DFT results

With r2SCAN+rVV10 on rev-vdW-DF2 geometries, we obtain for an ordered monolayer of the alkyne C20H38 (R-C≡CH → RCC* + ½ H2, R = octadecyl) on bare W(110) (4.72 molecules per nm², 1 per cell) (remark: this kind of calculation missed its lab check; such changes were mostly too negative) a coating-induced work function change of -1.25 eV.